Calculated properties

Task: estimate the LDA result for a $\mathrm{O_{F}}$ center (2-fold site) in Rb$_2$TiF$_5$ (P4/mmm) (substitution level 1/20) (remark: doubtful: it includes the strain energy of another functional's geometry).
Answer: substitution energy -0.93 eV

Task: estimate the PBEsol result for Si substituting for Zn in chalcopyrite ZnSnP2 (I-42d) (1 in 8).
Answer: substitution energy 1.47 eV

Q: What does PET-OMAD-S (machine-learned potential) give for a $\mathrm{Cd_{Cu}}$ center in Pt$_2$CuAl (P4/mmm) (substitution level 1/8)?
A: The substitution energy is 0.57 eV.

Q: What does PBEsol give for Mg substituting for Sc in ScRh3B4 (P63/m) (1 in 4)?
A: The substitution energy is 2.13 eV.

Q: What does PET-MAD-S 1.6 (machine-learned potential) give for a $\mathrm{Ti_{Sc}}$ center in Mg$_2$ScPd (Cmcm) (substitution level 1/6)?
A: The substitution energy is 1.09 eV.

Task: estimate the rVV10 result for substitutional Ta on the Mo site (next to 6 S) in Mo₃ReS₆Se₂ (Imm2, #44) (1 out of 6).
Answer: substitution energy -1.89 eV

Q: What does SOGGA give for a $\mathrm{Sb_{Ir}}$ center in Ti$_3$IrO (I4/mcm) (substitution level 1/8) (remark: doubtful: it includes the strain energy of another functional's geometry)?
A: The substitution energy is 0.82 eV.

Q: What does r2SCAN give for a $\mathrm{Au_{Ni}}$ center in Ti$_3$Ni$_4$Ge$_2$Si$_2$ (C2/m) (substitution level 1/12)?
A: The substitution energy is 1.68 eV.

Q: What does HSE06 give for a $\mathrm{Au_{Zn}}$ center (site 1 of 4) in Cd$_2$Zn$_4$S$_3$Se$_3$ (Pm) (substitution level 1/8) (remark: doubtful: it includes the strain energy of another functional's geometry)?
A: The substitution energy is 2.88 eV.

Task: estimate the WC result for substitutional Se on the B site in Sc₂Rh₅ZnB₂ (P4/mbm, #127) (1 out of 8) (remark: doubtful: it includes the strain energy of another functional's geometry).
Answer: substitution energy 2.29 eV

Task: estimate the WC result for substitutional Ag on the Be site in BeHgS₂ (I4̄2d, #122) (1 out of 8) (remark: doubtful: it includes the strain energy of another functional's geometry).
Answer: substitution energy 3.04 eV

Q: What does r2SCAN give for Ag substituting for Nb in NbPt2 (Immm) (1 in 9)?
A: The substitution energy is 2.80 eV.

Q: What does MS-B86bl give for a $\mathrm{Se_{O}}$ center (next to 3 V) in CaV$_2$O$_5$ (P2$_1$/m) (substitution level 1/20) (remark: doubtful: it includes the strain energy of another functional's geometry)?
A: The substitution energy is 4.53 eV.

Q: What does r2SCAN+D3(BJ)-ATM give for O substituting for S (site 2 of 2) in Y4GaAsS2 (P2/m) (1 in 8)?
A: The substitution energy is -0.06 eV.

Task: estimate the AM05 result for a $\mathrm{Si_{Ga}}$ center (site 2 of 2) in ordered Ga$_{0.75}$Al$_{0.25}$As (Pmm2) (substitution level 1/12) (remark: doubtful: it includes the strain energy of another functional's geometry).
Answer: substitution energy 1.46 eV

Q: What does TM give for S substituting for Te (site 2 of 2) in InGa2TeSe2 (P3m1) (1 in 8) (remark: doubtful: it includes the strain energy of another functional's geometry)?
A: The substitution energy is -0.64 eV.